Computed values

We ran rev-vdW-DF2//r2SCAN+rVV10 on the reaction H* + H* → H2(g) (recombinative desorption) at the two atoms of one dimer (Si-H and Si-H) on otherwise clean Si(001)-2×1 under −1.5% in-plane strain (slab model with a 2.29 nm² lateral cell) (remark: r2SCAN+rVV10 missed its lab check on barriers) and found that its E_a is 2.31 eV and its E_a,rev (from adsorbed products) is 0.60 eV.
We ran RPBE//r2SCAN+rVV10 on the reaction O-SiH2(NEt2)* + H → O-SiH2(NEtCHMe)* + H2 (hydrogen abstraction by a radical; following O-H* + SiH2(NEt2)2 → O-SiH2(NEt2)* + HNEt2; the grafted Si is bonded to one O of the surface) on hydroxylated α-cristobalite SiO2(101) (single silanols, 4.9 OH/nm²) (simulation box cross-sectional area: 1.63 nm2) (remark: not checked against measurements) and found that its activation energy E_a measured from the adsorbed state is -0.01 eV, its transition-state energy relative to the separated reactants is 0.08 eV, its activation barrier for the reverse reaction, starting from the adsorbed products is 0.66 eV and its largest energy rise from any state to any later state along the reaction coordinate, including product desorption is 0.10 eV.